Computed values

[DFT-r2SCAN] Co2AlSi (P4/mmm): shear modulus of elasticity = 125 GPa, modulus of elasticity in tension = 315 GPa, Poisson's ratio = 0.26, ρ = 6.64 g/cc, inverse volume compressibility = 219 GPa, elastic anisotropy index Aᵁ = 0.26